With DFT-r2SCAN, we obtain for layered hexagonal (held flat) GaN with La on 33.3% of the cation sites (clamped to the wurtzite phase's (0001) plane at 0% biaxial strain, one quasi-random Ga32La16N48 cell) (remark: not checked against measurements) a unit-cell dimension a of 3.445 Å and a lattice constant c of 6.048 Å.

Calculations on the gas-phase dissociative electron attachment e⁻ + benzotriazole → C6H4N3 (SMILES c1ccc2c(c1)[N]N=N2) + H⁻ with ωB97M-V//ωB97X-D3(BJ) (remark: not checked against measurements) yield a thermodynamic threshold (T = 0 K) of 3.70 eV.